DFT results

According to optB88-vdW, TlAsTe2 (R3m, rhombohedral) has a calculated band gap of 0.44 eV. When TlAsTe2 (amorphous) is measured, the optical gap is 0.62 eV (300 K).

At the rVV10 level, a 2D form of TiZrHf2Se8 (C2/m, monoclinic) (2L) shows an EA of 5.36 eV.

According to mBEEF, a 2D form of SiSbSe3 has a VBM depth below vacuum of 5.84 eV.

According to r²SCAN, a neutral osmium vacancy in OsRb2O2F4 (C2/m, monoclinic) (36-atom simulation cell, with respect to the elemental phases) has an E_f of 7.87 eV.

According to r²SCAN, substitutional fluorine on the oxygen site (next to 1 Ti and 2 V) in VTiO4 (I41md, tetragonal) (1 in every 24 substituted) has a lattice parameter along the a axis of 6.458 Å, a cell length c of 5.886 Å, an average bond length at the dopant site (3 nearest neighbors) of 2.136 Å and a ΔV_atom/V_atom of 0.979 %.

According to r²SCAN+D3(BJ), a 2D form of Janus SnSSe (P3m1, trigonal) (5L) (remark: doubtful) has an EA of 6.17 eV.

According to PET-OMAD-S (machine-learned potential), neutral antisite scandium on the zirconium sublattice in SnZrScC (P-6m2, hexagonal) (32-atom simulation cell, with respect to the elemental phases) has an E_f of 0.31 eV.

According to r²SCAN, the (001) surface of Ca2SiO4 (C2/c) (11.9 Å film) has an EA of 2.14 eV.

According to GGA-PBEsol, Pd2YSi(10-10) (P63/mmc, hexagonal) (7.3 Å thick layer) has an electronic DOS in a window of about ±0.2 eV centered on the Fermi energy of 0.750 states/eV per atom.

At the r²SCAN+SOC level, Ti2Se (C2/m, monoclinic) (remark: doubtful: it includes the strain energy of another functional's geometry) shows an E_form of -0.90 eV atom⁻¹.

At the GGA-PBEsol level, a 2D form of ZrTeHI (remark: doubtful) shows a VBM depth below vacuum of 4.31 eV.

At the GGA-PBEsol level, Al2AuCa (Cmcm, orthorhombic) shows a bulk modulus B of 76 GPa.

According to r²SCAN, Bi substituting for Te (site 1 of 3) in Mg2CdTe3 (Cc) (1 in 18) has a lattice parameter along the a axis of 7.918 Å, a b of 13.83 Å, a cell length c of 8.000 Å, an average bond length at the dopant site (4 nearest neighbors) of 2.898 Å and a ΔV_atom/V_atom of 0.591 %.

According to PET-MAD-S 1.6 (machine-learned potential), Au substituting for Rh (site 1 of 3) in Sr2Rh4AgSb3 (P-4m2) (1 in 16) has a substitutional energy of 0.69 eV.

According to r²SCAN+SOC, Al2CuPtTi2(11-20) (P-6m2, hexagonal) (8.7 Å thick layer) (remark: doubtful: it includes the strain energy of another functional's geometry) has an E_surf of 1.91 J m-2.

According to GGA-PBEsol, In4Cu2Sr3(110) (C2/m, monoclinic) (12.9 Å thick layer) has a calculated band gap of 0.00 eV.